DFT results

SbSO (I4/mmm), +2% uniaxial strain along [110], other dimensions held by PBEsol (remark: without LO-TO splitting) => top optical phonon 504 cm-1
FeAu7 (Fm-3m) by MACE-MPA-0 (machine-learned potential) (remark: not the ground state; without LO-TO splitting) => top optical phonon 140 cm-1
SnCl3Br (Pmn21) by r2SCAN+D3(BJ) (remark: without LO-TO splitting) => top optical phonon 387 cm-1
In4Ga2P3As3 (P3m1), at 2 GPa by PBEsol (remark: without LO-TO splitting) => top optical phonon 369 cm-1
W2N (P63/mmc), +4.5% biaxial strain in the (10-10) plane by PET-MAD-S 1.6 (machine-learned potential) (remark: without LO-TO splitting) => top optical phonon 511 cm-1
ordered InAs0.4P0.6 (R3m) by GFN1-xTB (tight binding) (remark: without LO-TO splitting) => top optical phonon 345 cm-1
Cu3Ir4Pb2 (P-3m1) by PBEsol (remark: without LO-TO splitting) => top optical phonon 207 cm-1
ZnHfN2 (I-42d) by PET-OMat-S (machine-learned potential) (remark: without LO-TO splitting) => top optical phonon 733 cm-1
ordered Mg0.25Zn0.75S0.5Se0.5 (Fmm2), with the lattice vectors of MgCd3S2Se2 by r²SCAN (remark: without LO-TO splitting) => top optical phonon 246 cm-1
CuPbAsO4 (P-1), biaxial ε_∥ = -1.5%, (001) plane by PBEsol (remark: without LO-TO splitting) => top optical phonon 800 cm-1
Cd2SnO4 (C2/m) by PBEsol (remark: without LO-TO splitting) => top optical phonon 625 cm-1
ordered In0.8Al0.2As0.6Sb0.4 (R3m), biaxial ε_∥ = -1.5%, (0001) plane by MACE-MPA-0 (machine-learned potential) (remark: without LO-TO splitting) => top optical phonon 280 cm-1
ordered AgGaSe1.5Te0.5 (C2) by r²SCAN (remark: without LO-TO splitting) => top optical phonon 234 cm-1
Mg2YIr2 (I4/mmm), with the lattice vectors of Mg2YFe2 by MACE-MPA-0 (machine-learned potential) (remark: without LO-TO splitting) => top optical phonon 344 cm-1
GaAl5N3As3 (P3m1) by PET-OMAD-S (machine-learned potential) (remark: without LO-TO splitting) => top optical phonon 634 cm-1
YNiB2 (Amm2), uniaxially strained by +2.25% along [100], zero transverse strain by CHGNet 0.3.0 (machine-learned potential) (remark: without LO-TO splitting) => top optical phonon 877 cm-1
NaCl-type MgSe, uniaxially strained by +3.6% along [001], zero transverse strain by PBEsol (remark: without LO-TO splitting) => top optical phonon 194 cm-1
AuAlS2 (Pccm) by r2SCAN+D3(BJ) (remark: without LO-TO splitting) => top optical phonon 518 cm-1
RuAu3 (Pm-3m), on the lattice of RuPt3 by HSE06 (remark: without LO-TO splitting) => top optical phonon 227 cm-1
Ca2Zn3La (P4/mmm) by SevenNet-0 (machine-learned potential) (remark: without LO-TO splitting) => top optical phonon 153 cm-1
BaMg2In2 (I4/mmm), with the lattice vectors of BaMg2Au2 by PBEsol (remark: without LO-TO splitting) => top optical phonon 274 cm-1
NaLi3B2F10 (C2/m), -0.5% biaxial strain in the (001) plane by r²SCAN (remark: without LO-TO splitting) => top optical phonon 1098 cm-1
CaZrIr2Al (I-4m2) by HSE12s (remark: without LO-TO splitting) => top optical phonon 320 cm-1
W2RuNi (Pmm2), uniaxial strain ε = -1% along [001] by r²SCAN (remark: without LO-TO splitting) => top optical phonon 239 cm-1